Simulation summary

HfNb₂AlC₄ (space group Pmmm) by r2SCAN -> energy of formation -0.55 eV/atom
V6GaSb (space group Pm-3) by r2SCAN+SOC -> energy of formation -0.23 eV/atom
Sr₂CdMoO₆ (space group I4/m) by HSE06 -> energy of formation -2.27 eV/atom
YHgO₆I (space group P312) by PBEsol -> energy of formation -1.27 eV/atom
YScSb₂ (space group R3̄m) by rSCAN (remark: doubtful: it includes the strain energy of another functional's geometry) -> energy of formation -1.25 eV/atom
Cu₂ZnGeSeS₃ (space group Cm) by HSE06 -> energy of formation -0.56 eV/atom
Pt2CuAl (space group Cmmm) by PBEsol -> energy of formation -0.66 eV/atom
La₃LuS₄ (space group Cmmm) by HSE06 (remark: doubtful: it includes the strain energy of another functional's geometry) -> energy of formation -2.26 eV/atom
HfZn₂ (space group P6/mmm) by RPA@r2SCAN -> energy of formation -0.19 eV/atom
lithium tetrathiophosphate (space group I4̄2m) by r2SCAN+D4 (remark: doubtful: it includes the strain energy of another functional's geometry) -> energy of formation -1.12 eV/atom
RhCu₂Al₂ (space group P3m1) by HSE06 -> energy of formation -0.44 eV/atom
BaSr₂BPO₃ (space group P6₃mc) by r2SCAN+D3(BJ) -> energy of formation -2.59 eV/atom
AgSi (space group P2₁/m) by r2SCAN-L (remark: doubtful: it includes the strain energy of another functional's geometry) -> energy of formation 0.35 eV/atom
Y₂LaCu (space group P4mm) by HSE06 -> energy of formation -0.06 eV/atom
Zr₂TaRh₉ (space group P3̄m1) by r2SCAN+SOC -> energy of formation -0.71 eV/atom
Lu₂AgP₂O (space group C2/m) by MACE-MPA-0 (machine-learned potential) -> energy of formation -1.70 eV/atom
Rh₃Zn₂In (space group P4/mmm) by PET-OMat-S (machine-learned potential) -> energy of formation -0.40 eV/atom
Zr₂TiNbN₄ (space group I4/mmm) by PBEsol -> energy of formation -1.70 eV/atom
NbOFBr2 (space group C2) by SevenNet-l3i5+D3(BJ) (machine-learned potential) -> energy of formation -1.94 eV/atom
Y₂FeZnC (space group P4/mmm) by AM05 -> energy of formation -0.35 eV/atom
Cd₆MgSe₃Te₄ (space group R3m) by HSE06 -> energy of formation -0.73 eV/atom
TaNbMoP₃ (space group R3) by r2SCAN+SOC -> energy of formation -0.93 eV/atom
MoRu₅Al₄ (space group P4/mmm) by PBEsol -> energy of formation -0.52 eV/atom
ZrOsGe (space group P6̄2m) by PBEsol -> energy of formation -0.67 eV/atom
ordered Mg₀.₅Zn₀.₅Te (space group Pmn2₁) by PBEsol -> energy of formation -0.59 eV/atom
AuVO₃ (space group R3̄) by HSE06 -> energy of formation -1.37 eV/atom
Mg2ZrS3O (space group Cm) by MACE-MPA-0 (machine-learned potential) -> energy of formation -1.73 eV/atom
Ti2Cu2InGa (space group P-6m2) by PBEsol -> energy of formation -0.23 eV/atom
ordered InP₀.₂Sb₀.₈ (space group Imm2) by PBEsol+D3(BJ) (remark: doubtful: it includes the strain energy of another functional's geometry) -> energy of formation 0.01 eV/atom
Nb₂AlC (space group R3m) by r2SCAN+SOC (remark: doubtful: it includes the strain energy of another functional's geometry) -> energy of formation -0.62 eV/atom
In2Al3N4Sb (space group Cm) by r2SCAN -> energy of formation -0.57 eV/atom
Ra₂YPO₆ (space group Fm3̄m) by HSE06 (remark: doubtful: it includes the strain energy of another functional's geometry) -> energy of formation -2.78 eV/atom